Calculated properties

isolated Ir adatom on Cu(110) under 1.5% biaxial tensile strain | transition-state theory on PBEsol with r2SCAN+rVV10's prefactor (remark: not checked against measurements; the adatom is metastable, as it's lower once it enters or rearranges the surface) | rate per path of hopping in the second easiest direction (25 °C): 2.5e-28 s⁻¹ | rate per path of hopping in the second easiest direction (100 °C): 2.6e-20 s⁻¹ | rate per path of hopping in the second easiest direction (250 °C): 3.6e-11 s⁻¹ | rate per path of hopping in the second easiest direction (400 °C): 4.2e-06 s⁻¹